When the (0001) facet of α-quartz germania (11.2 Å film) is calculated with LDA, the average nearest-neighbor distance is 1.735 Å, the film thickness (nucleus to nucleus) is 8.973 Å and the shortest interatomic contact is 1.714 Å.
We ran GGA-PBEsol on the (110) surface of CdO [Fm-3m] (10.0 Å film) and found that its average nearest-neighbor distance is 2.283 Å, its film thickness (nucleus to nucleus) is 8.157 Å and its shortest interatomic contact is 2.254 Å.
We ran GGA-PBE on the (110) facet of cubic MgSr [Pm-3m, #221] (11.8 Å film) and found that its average nearest-neighbor distance is 3.494 Å, its film thickness (nucleus to nucleus) is 9.084 Å and its shortest interatomic contact is 3.469 Å.
When the (11-20) facet of trigonal Zn2CaAsSb [P3m1, #156] (6.4 Å film) is calculated with GGA-PBEsol, the average nearest-neighbor distance is 2.607 Å, the film thickness (nucleus to nucleus) is 4.940 Å and the shortest interatomic contact is 2.458 Å.